Within DFT-PBEsol, Mn substituting for Te in TeO2 [P212121] (1 in 8) is found to have a net μ_spin per cell of 2.998 Bohr magnetons and a maximum site-projected spin moment of 2.514 Bohr magnetons.
Within DFT-r2SCAN, a neutral vacancy on the gallium sublattice (VGa) (site 2 of 8) in As7Ga8Sb [Pm, no. 6] (32-atom supercell) is found to have an avg. 1NN radial relaxation around the defect (+ outward, − inward) of -0.267 Å and a maximum change in position of a host atom of 0.535 Å.
Cd3SeTe2 [Cc, no. 9] was studied in DFT-HSE06, where its volume equals 33.1 Å³/atom.
Within DFT (LDA), MgZn5SeTe5 [P3m1] is found to have a calculated max. energy gap near E_F of 1.306 eV and a calculated gap between the highest occupied and lowest unoccupied levels of 1.306 eV.
Within DFT-PBEsol, a silicon-on-phosphorus substitution (SiP) in Na2P2Th [P-3m1, no. 164] (substitution level 1/18) is found to have a calculated max. energy gap near E_F of 0.928 eV and a calculated gap between the highest occupied and lowest unoccupied levels of 0.000 eV.
Within PBEsol+D3(BJ), a sheet of Bi2S2Te [R-3m] (3 layers) is found to have an ionization potential (IP) of 6.17 eV.
Within DFT-HSE06, a ruthenium-on-aluminum substitution (RuAl) in CsCl-type AlRh (dopant: Ru, 6.25%) is found to have a density of electronic states g(E) within roughly 0.4 eV on either side of the Fermi level of 0.194 states/eV per atom and a degree of spin polarisation around E_F of 3.50 %.
Within DFT-r2SCAN, the (110) surface of CoSn4 [Ccce] (8.2 Å film) is found to have a work function of 4.40 eV.
Neutral antisite cobalt on the ruthenium sublattice (CoRu) (site 2 of 3) in Al6CoRu5 [P4/mmm, no. 123] (24-atom cell, μ_i = μ_i(pure element)) was studied in TM (remark: doubtful: it includes the strain energy of another functional's geometry), where its energy of formation equals 0.23 eV.
Within LDA+U, GeHfO8Ti2 [Cmmm, no. 65] is found to have a calculated band gap of 1.97 eV.
C3Hf4 [R-3m, no. 166] was studied in OFR2, where its density of electronic states g(E) within roughly 0.2 eV on either side of the Fermi level equals 0.392 states/eV per atom.
Cd4HgS4Se [Cm, no. 8] was studied in DFT-r2SCAN, where its E_f equals -0.69 eV per atom.
A tin-on-silicon substitution (SnSi) in D88 Si3Ti5 (substitution level 1/12) was studied in DFT-r2SCAN, where its density of electronic states g(E) within roughly 0.4 eV on either side of the Fermi level equals 0.659 states/eV per atom.
Within DFT-r2SCAN, the (101) surface of Pd2Ge [I4/mmm] (13.3 Å film) is found to have a surface energy σ of 0.94 J/m^2.
Within MS-PBEl, HgS2Tl4 [P-1, no. 2] is found to have a hole conductivity effective mass (directional harmonic mean) of 0.380 m_0.
Within r²SCAN+rVV10, neutral interstitial cobalt (Co_i) in Al2Co [P4/mmm, no. 123] (24-atom supercell) is found to have a density of electronic states g(E) within roughly 0.4 eV on either side of the Fermi level of 0.399 states/eV per atom.
Within r²SCAN+SOC, Al4IrPt3Sr2 [P-4m2, no. 115] is found to have a density of electronic states g(E) within roughly 0.4 eV on either side of the Fermi level of 0.417 states/eV per atom.
Within MACE-MPA-0 (machine-learned potential), a neutral La vacancy (next to 4 Au and 3 Pt) in La4Pt3Au [Pmm2] (32-atom cell, from the pure elements) is found to have an energy of formation of 2.40 eV.
the Cd3Hg2S4Se(1 0 0) surface [I-4m2, no. 119] (slab thickness = 6.3 Å) was studied in HISS, where its E_vac − E_CBM equals 4.03 eV.
Within GAM, CaCu2SiTe4 [Fmm2, no. 42] is found to have an electron effective mass m* of 0.64 m_0.
Sc2SeSi [R-3m, no. 166] was studied in DFT-HSE06, where its density of electronic states g(E) within roughly 0.2 eV on either side of the Fermi level equals 0.140 states/eV per atom.
Within DFT (LDA), the (100) surface of TiCoAl [Cmcm] (7.7 Å film) is found to have a density of electronic states g(E) within roughly 0.2 eV on either side of the Fermi level of 0.620 states/eV per atom.
Ga substituting for Al (site 1 of 3) in AgAl5 [P4/mmm] (1 in 20) was studied in DFT-PBEsol, where its substitutional energy equals 0.06 eV.
A vanadium-on-platinum substitution in PtS3TeZr [P3m1, no. 156] (substitution level 1/4) was studied in PBEsol+DMFT, where its highest long-lived on-site d-electron moment in the paramagnetic (PM) phase equals 1.291 Bohr magnetons and its largest instantaneous d-shell moment m_inst equals 2.182 Bohr magnetons.
AgCaInY [F-43m, no. 216] was studied in DFT-r2SCAN, where its unit-cell edge length a equals 7.446 Å.
Within DFT-HSE06, the AgAu3In5(1 0 0) surface [I-4m2, no. 119] (slab thickness = 9.2 Å) is found to have a work function of 4.19 eV.
the AlCu5Ni6(0 0 1) surface [Immm, no. 71] (slab thickness = 5.3 Å) was studied in vdW-DF2 (remark: doubtful: it includes the strain energy of another functional's geometry), where its surface energy σ equals 1.33 J/m^2.
AsHfMoSi7W2 [Amm2, no. 38] (middle dopant–dopant configuration) was studied in DFT-r2SCAN, where its density of electronic states g(E) within roughly 0.4 eV on either side of the Fermi level equals 0.248 states/eV per atom.
the AgBr2Cs(1 0 0) surface [P4/nmm, no. 129] (slab thickness = 10.4 Å) was studied in DFT-HSE06, where its calculated band gap equals 3.43 eV.
Within DFT-r2SCAN, the CdGeO3(0 0 1) surface [C2/c, no. 15] (slab thickness = 10.5 Å) is found to have a mean nearest-neighbour distance of 1.833 Å, an extent of the slab's atomic coordinates along the surface normal of 9.547 Å and a shortest interatomic contact of 1.706 Å.
A neutral vacancy on the hafnium sublattice (VHf) (site 1 of 2) in Hf3N7Zr4 [C2/m, no. 12] (42-atom cell, μ_i = μ_i(pure element)) was studied in DFT-PBEsol, where its energy of formation equals 2.89 eV.
A neutral vacancy on the niobium sublattice (VNb) in Nb2NiPt [I4/mmm, no. 139] (36-atom supercell) was studied in DFT-r2SCAN, where its avg. 1NN radial relaxation around the defect (+ outward, − inward) equals -0.062 Å and its maximum change in position of a host atom equals 0.196 Å.